Simulation summary

* antiperovskite Fe3RhN (space group Pm-3m), (110) surface, ending in half a plane of Fe over FeRhN: DFT (r2SCAN) surface energy 2.20 J/m²
* (110)-oriented K₂CuCl₄·2H₂O surface (space group P4₂/mnm), a half layer of K termination above Cl: DFT (r2SCAN) surface energy 0.22 J/m²
* (110)-oriented CoGeO₃ surface (space group C2/c), O termination above Co: r2SCAN+U surface energy 0.89 J/m²
* (100)-oriented TmRhGe surface (space group Pnma), a half layer of Tm termination above Rh: DFT (r2SCAN) surface energy 1.72 J/m²